First-principles data

triclinic HfZrO4 (HZO) in P-1, Si atom occupying a Zr lattice site (Si_{Zr}), alloy with an ordered atomic arrangement
functional: G0W0@r²SCAN + r²SCAN relaxation energies
remark: the host's gap may be too narrow; not converged with the cell's size; not checked against measurements
transition level above valence band (-1/-2): 5.12 eV

zircon-type hafnium orthosilicate, W interstitial (W_{i})
functional: r²SCAN
distance from the W atom to its nearest neighbour, O (charge -1): 2.15 Å
distance from the W atom to its nearest neighbour, O (charge -2): 2.16 Å
distance from the W atom to its nearest neighbour, O (charge -4): 2.17 Å

CI⁻ formation by electron attachment to gas-phase CBrI with loss of a neutral bromine atom
functional: ωB97M-V//ωB97X-D3(BJ)
remark: not checked against measurements
thermochemical threshold energy at 0 K: 0.92 eV

Ruddlesden–Popper (RP) compound Sr5Ti4O13, (001) film clamped to the lattice of SrVO3, space group Ccce, the ideal Ruddlesden-Popper cell's axes a ≤ b
functional: PBEsol
remark: the same calculation in r2SCAN+rVV10 missed its lab check; r2SCAN+rVV10 missed a lab check of how strain shifts anatase's soft mode
soft-mode frequency along a: 124 cm-1
soft-mode frequency along b: 124 cm-1
soft-mode frequency along c: 175 cm-1
soft-mode share of the ionic permittivity along a: 0.28
soft-mode share of the ionic permittivity along b: 0.28
soft-mode share of the ionic permittivity along c: 0.73

free-standing SnO monolayer with Sb at the Sn site
functional: r²SCAN+rVV10
remark: a further charge may be stable
most stable charge with Fermi level in mid gap: 1 e

CH3C(C)C(CH2)CH3 adsorbed on Ru(0001)
functional: rev-vdW-DF2
shortest bond from adsorbate C to surface Ru: 2.00 Å
shortest bond from adsorbate H to surface Ru: 1.99 Å
longest C-C bond length within the adsorbate: 1.52 Å
C-H bond length within the adsorbate: 1.14 Å

initially bare RuO2(110) after substitution of 7.7 O per nm², each by 2 Cl, removal of one surface atom as RuCl3(g), periodic surface cell, 1.18 nm² in area
functional: rev-vdW-DF2//r²SCAN+rVV10
remark: not checked against measurements; a rebuilt layer, which a real surface needn't reach; an upper bound; its electronic state is in doubt
removal energy (at the easiest site found, with any ligands taken from the surface): 3.56 eV

amorphous In-Ga-Zn oxide (In:Ga:Zn = 10:1:1), In atom (bonded to 6 O at 2.10 to 2.52 Å), defect-free, quenched sample 4
functional: LAK on r²SCAN geometries
remark: such values missed their lab check, which had only other elements; a learned potential made the glass
quadrupole coupling C_Q of ¹¹⁵In: 233 MHz

lone Cr atom on a substrate-free h-BN monolayer with a four-atom hole left by taking out one B and its three nearest neighbours, adsorption site, 68-atom periodic sheet
functional: HSE06+rVV10 on r²SCAN+rVV10 geometries
highest filled level relative to the vacuum (on the atom's side): -3.01 eV
lowest empty level relative to the vacuum (on the atom's side): -2.39 eV

La-doped m-Hf0.5Zr0.5O2 (P21/c), 6.25 cat% La, with 1.56% compensating O vacancies, epitaxially strained to the (111) plane of the polar phase at +3% biaxial strain, in its own lowest-energy orientation, single Hf15Zr15La2O63 SQS
functional: r²SCAN+rVV10
remark: not checked against measurements
shortest edge of the pseudocubic cell: 5.019 Å
middle edge of the pseudocubic cell: 5.179 Å
longest edge of the pseudocubic cell: 5.362 Å

theta-phase CuAl2, (112)[1-10] symmetric tilt GB, Si on Al site, substitutional at an Al site 2.2 Å from the GB plane, one solute per 0.83 nm²
functional: r²SCAN
remark: not checked against measurements
segregation energy from a substitutional site in bulk CuAl2 (negative if bound): 0.05 eV

the reaction HCl* → Cl* + H* on Rh(111) precovered with 7.0 Cl per nm², 1.01 nm² cell
functional: r²SCAN+rVV10//rev-vdW-DF2
remark: the same calculation in rev-vdW-DF2 missed its lab check on clean surfaces' barriers; any barrier to entering the layer is left out; the slab's lower magnetic state isn't used
energy of the transition state relative to the gas-phase reactant: 0.13 eV